When Ca2NH [Fd-3m] is calculated with r²SCAN, the Hill shear modulus is 43.35 GPa, the VRH Young's modulus is 104.4 GPa, the elastic stiffness coefficient c11 is 105.0 GPa, the elastic stiffness coefficient c12 is 35.68 GPa, the elastic stiffness coefficient c44 is 50.34 GPa and the Poisson's ratio νH in the Hill approximation is 0.204.
We ran r²SCAN+rVV10 on Cd_In in cubic ZrRhNiIn [F-43m, no. 216] (on 1 of 8 sublattice sites) and found that its substitution energy is 0.63 eV.
When rhombohedral LiLa2FeO6 [R-3, no. 148] is calculated with CAM-B3LYP (remark: not the ground state), the calculated width of the largest electronic gap close to EF is 5.513 eV, the calculated energy separation between the highest filled and lowest empty states is 5.513 eV and the largest local magnetic moment (spin contribution) is 2.695 Bohr magnetons.
We ran HSE12s on monoclinic Pd6CuGa5 [P2/m, no. 10] and found that its electronic DOS in a window of about ±0.4 eV centered on the Fermi energy is 0.304 states/eV per atom.